r2SCAN+rVV10 with HSE06 band edges run on cristobalite-like GeSe2 (No. 122), W_Ge defect (remark: such peaks were too low in GaN) finished: luminescence band maximum for radiative capture of an electron by the defect with charge +1 = 1.23 eV
r2SCAN with HSE06 band edges run on rutile MgF2 (P42/mnm), interstitial Cu (remark: a lower state may be missing; an unsure finite-size correction; such peaks were too low in GaN) finished: luminescence band maximum for radiative capture of an electron by the defect with charge +2 = 4.06 eV
r2SCAN with HSE06 band edges run on beta-Si3N4 (P63/m), Rh on Si's site (remark: such peaks were too low in GaN) finished: luminescence band maximum for radiative capture of an electron by the defect with charge 0 = 2.70 eV
r2SCAN with HSE06 band edges run on ferroelectric orthorhombic HfO2, Au_i defect (remark: a lower state may be missing; the carriers may be the host's own; such peaks were too low in GaN) finished: luminescence band maximum for radiative capture of an electron by the defect with charge 0 = 1.97 eV
r2SCAN with HSE06 band edges run on 3C-SiC (No. 216), Cd_Si defect (remark: such peaks were too low in GaN) finished: emission peak energy for radiative hole capture in charge state -1 = 1.02 eV
r2SCAN with HSE06 band edges run on wurtzite AlN (P63mc), Au on Al's site (remark: such peaks were too low in GaN) finished: emission peak energy for radiative hole capture in charge state -2 = 2.42 eV
r2SCAN with HSE06 band edges run on tetragonal PbTiO3 (No. 99), Mo_Ti defect (remark: such peaks were too low in GaN) finished: emission peak energy for radiative hole capture in charge state +1 = 0.92 eV
r2SCAN with HSE06 band edges run on MgAl2O4 spinel, C_Al defect (remark: such peaks were too low in GaN; this method missed its lab check on levels) finished: emission peak energy for radiative hole capture in charge state 0 = 2.04 eV